Simulation summary

a-InGaZnO4 (low density, 4.75 g/cc), O atom (bonded to 2 Ga and 1 Zn; 2.97 Å from the defect) at interstitial H (charge -1; as a hydroxyl; nearest metals Ga at 2.4 Å, Zn at 2.6 Å, In at 2.6 Å, Ga at 3.0 Å and Ga at 3.1 Å); LAK on r2SCAN geometries (remark: such values missed their lab check; a learned potential made the glass; metals trap two of the electrons, and in HSE06 such forms are almost never as stable as charge +1; includes a lasting rearrangement of the glass); NQCC C_Q for ¹⁷O 4.40 MHz